DFT results

At the HSE level, a V_{N}-Be_{B} pair in c-BN (charge +1, spin 1/2, about C3v symmetry, nucleus: B with 4 N at 1.55 to 1.57 Å, 2.57 Å from the atom with the most spin, mean of 3 alike, the lower in isotropic coupling's size of 2 such) (remark: in a test radical the isotropic part was over 25% off the all-electron value) shows a boron-11 hyperfine tensor eigenvalue closest to zero of 1.84 MHz, an intermediate-magnitude principal value of the ¹¹B hyperfine tensor of 1.84 MHz, a principal ¹¹B hyperfine coupling constant with the largest absolute value of 4.05 MHz and a core-polarization correction to the ¹¹B Fermi-contact hyperfine coupling of -0.16 MHz.